First-principles data

r2SCAN+rVV10 predicts that a surface Si atom (bonded to 3 Co and Si, and to C of the adsorbate; level with the adsorbate-free surface's top heavy atom) beside intact adsorbed HCHO on CoSi2(111) (bare, Si-Co-Si termination) (coverage 0.91 × 10¹⁴ cm⁻²) has a smallest bond length d(Si–Co) of 2.28 Å, a distance from Si to its farthest bonded Co neighbor of 2.36 Å, a silicon–silicon bond length of 2.57 Å and a r(Si_surf–C_ads) of 1.99 Å.